Task: estimate the DD-PBE0 on HSE06 geometries result for C at an interstitial site (C_i) in baddeleyite-type HfO2 (charge -1, spin 1/2, about C1 symmetry, nucleus: Hf with 7 O at 2.11 to 2.31 Å and 1 C at 2.17 Å, 2.17 Å from the atom with the most spin) (remark: this charge is never the stable one; the isotropic part lacks core polarization).
Answer: isotropic hyperfine coupling constant of ¹⁷⁷Hf 6.31 MHz and dipolar ¹⁷⁷Hf hyperfine coupling constant T (A∥ = a_iso + 2T) 2.49 MHz